Simulation summary

According to r2SCAN, MnAg2BaSe4 (space group I222, #23) (on the lattice of BaAg2MnS4) has an average DOS within approximately ±0.2 eV of the Fermi level of 0.345 states/eV per atom, a spin polarization near the Fermi level of 59.60 % and a largest on-site spin moment of 3.616 μ_B. According to PET-OMAD-S (machine-learned potential), Rh2Ir2ZrSc3 (space group P4mm, #99) has an atomic volume of 17 Å3/atom.